Calculated properties

## PtFe intermetallic (Pm-3m), same cell size and shape as CoFe
PBEsol results
largest spin moment on one atom: 2.040 μB
measured: unstrained PtFe (chemically ordered): ordered moment 2.8 μB (for Fe, neutron diffraction)

## Ta$_{2}$V$_{3}$Si$_{3}$C (P6$_{3}$/mcm)
PBE results
largest spin moment on one atom: 0.000 μB

## sodium cobalt manganese fluoride NaCoMnF$_{6}$ (P4$_{2}$nm)
PBE+U results
largest spin moment on one atom: 3.880 μB

## rutile NiF2 (P42/mnm), +1.6% biaxial strain in the (001) plane, other dimensions held
r2SCAN results
largest spin moment on one atom: 1.713 μB
energy relative to the unstrained cell: 4.548 meV/atom
mean in-plane stress, positive in tension: 3.964 GPa
measured: unstrained NiF2 (tetragonal, P42/mnm): ordered moment 2 μB (for Ni, 23 K)